Compound  System  Theory  Remark  Infrared intensity (per cell, field normal to the surface) [km/mol]
α-cristobalite SiO2(101) slab bearing 4.9 single silanols (≡Si-OH) per square nanometer of surface  band of the bend of OH bonded to Hf and Si (one mode per cell) at the reacting site after the step O-HfI3* + H2O → O-HfI2(OH)* + HI (earlier: HfI4 binds at O-H and loses I as HI), cell covering 1.6 square nanometres  DFT-PBEsol  not checked against measurements; the product may have lower forms  83